{"compound": "SiO2 (amorphous, Si-CH3 coverage 4.1 nm⁻²)", "system": "etch step (*O)2Si(CH3)2 + HF(g) + HF(g) → (*O)2SiF(CH3) + CH4(g) + HF(g) (HF replacing CH3, with a second HF as the proton's relay), at the Si that starts bonded to O at 1.64, O at 1.65, C at 1.84 and C at 1.85 Å, whose 1.85 Å bond breaks, 1.45 nm² cell", "method": "rev-vdW-DF2//r2SCAN+rVV10", "remark": "not checked against measurements; may include the release of crowding strain; one patch of a glass that a learned potential made; one site of one small amorphous model", "ΔE_rxn with reactants and products at infinite separation [eV]": -1.52, "relative energy of the adsorbed product state (separated reactants = 0) [eV]": -2.03}
{"compound": "loss of one O atom from adsorbed CH2CHCH2O to the Rh(111) surface, leaving CH2CHCH2* and O*", "method": "r2SCAN+rVV10//rev-vdW-DF2", "remark": "not checked against measurements; the slab's lower magnetic state isn't used", "surface reaction energy ΔE, each adsorbate in its own cell [eV]": -0.77}
{"compound": "Ru(0001) (clean surface)", "system": "reaction Mo(NMe2)4 → C8H23MoN4* + H* (by C-H scission; Mo(NMe2)4 = tetrakis(dimethylamido)molybdenum), 1.01 nm² cell", "method": "optB88-vdW//r2SCAN+rVV10", "remark": "not checked against measurements", "final-state energy with products adsorbed, relative to reactants at infinite separation [eV]": -4.12}
{"compound": "the reaction SiH3OC(CH3)(CHC(CH3)(O))* → acac* + SiH3* on Mo(321)", "system": "acac: acetylacetonate", "method": "optB88-vdW//rev-vdW-DF2", "remark": "not checked against measurements; a lower, chelated state may have been missed", "surface reaction energy ΔE, each adsorbate in its own cell [eV]": -1.38}
{"compound": "unpassivated clean GaP(110) surface", "system": "reaction Zn (adatom) + Ga (top layer) → Zn (top layer) + Ga (adatom) (an adatom's exchange into the top layer), 1.25 nm² cell", "method": "HSE06-D3(BJ)//r2SCAN+rVV10", "remark": "not checked against measurements", "reaction energy ΔE [eV]": 0.19, "reaction energy to the product at the most stable site found [eV]": -0.26}
{"compound": "hydrogen transfer from adsorbed Ta(NH3)Cl2 to the N-terminated ε-TaN(10-11) surface to form adsorbed Ta(NH2)Cl2", "method": "r2SCAN+rVV10//rev-vdW-DF2", "remark": "this method puts whole depositions too far uphill", "surface reaction energy ΔE, each adsorbate in its own cell [eV]": -1.47}
{"compound": "*MoOCl → *MoCl + *O on t-MoSi2(112) (tetragonal phase, Si-terminated)", "method": "rev-vdW-DF2", "remark": "this method puts whole depositions too far uphill", "surface reaction energy ΔE, each adsorbate in its own cell [eV]": -0.06}
{"compound": "elementary step Al(CH3)2I* + * → Al(CH3)I* + CH3* on Cu(111)", "method": "rev-vdW-DF2", "remark": "this method puts whole depositions too far uphill; a bond is so stretched that an adsorbate may be little more than its pieces", "surface reaction energy ΔE, each adsorbate in its own cell [eV]": 0.40}
{"compound": "Si(100)-(2×1), with one Cl on each dimer atom", "system": "reaction SiHCl3 → SiHCl2* + Cl* (opening one of the surface's Si-Si bonds), 1.18 nm² cell", "method": "rev-vdW-DF2//r2SCAN+rVV10", "remark": "not checked against measurements", "final-state energy with products adsorbed, relative to reactants at infinite separation [eV]": 1.68}
{"compound": "a-Al2O3 with a surface OH coverage of 7.2 per nm²", "system": "reaction SiCl4 → SiCl3* + Cl*, 1.11 nm² cell", "method": "ωB97M-V//r2SCAN+rVV10", "remark": "not checked against measurements; a product has no bond to the surface, and might desorb; one patch of a glass that a learned potential made; other bonds change too; the slab has a lower form", "E(adsorbed products) − E(separated reactants), with the surface annealed [eV]": -1.26}
{"compound": "amorphous MoO3 with 4.1 OH per nm² (a model of molybdenum's native oxide)", "system": "reaction [C2H5O]* + MoCl5 → Cl* + [C2H5O]MoCl4 at a full inhibitor layer of ethanol (bound by EtOH + OH* → C2H5O* + H2O; 3.4 per nm²), 1.46 nm² cell", "method": "HSE06-D3(BJ)//r2SCAN+rVV10", "remark": "not checked against measurements; in the adsorbed product the ligand only bridges to the surface; one patch of a glass that a learned potential made", "final-state energy with products adsorbed, relative to reactants at infinite separation [eV]": -1.13}
{"compound": "transfer of one H atom from adsorbed cyclo[CH2CH2CHCHCH] to the Si-terminated (10-12) face of TaSi2 to leave adsorbed CpH", "method": "rev-vdW-DF2", "remark": "not checked against measurements", "surface reaction energy ΔE, each adsorbate in its own cell [eV]": 0.25}